[PBEsol on HSE06 geometries] silicon, hafnium in an interstitial position (Hfᵢ), charge +2, spin 1, about C3v symmetry, nucleus: Si with 4 Si at 2.33 to 2.36 Å, 4.85 Å from the atom with the most spin, mean of 3 alike (remark: the ground state is unsure; the isotropic part lacks core polarization): isotropic ²⁹Si hyperfine coupling a = -7.57 MHz, axial ²⁹Si hyperfine coupling b (A∥ = a + 2b) = -0.58 MHz
[hybrid DFT (HSE06)] 4H-silicon carbide, tantalum in an interstitial position (Taᵢ), 4H polytype, charge 0, spin 1/2, about C3v symmetry, nucleus: Si with 4 C at 1.78 to 2.01 Å and 1 Ta at 2.25 Å, 2.25 Å from the atom with the most spin, mean of 3 alike (remark: the isotropic part lacks core polarization): isotropic ²⁹Si hyperfine coupling a = 10.6 MHz, axial ²⁹Si hyperfine coupling b (A∥ = a + 2b) = -1.78 MHz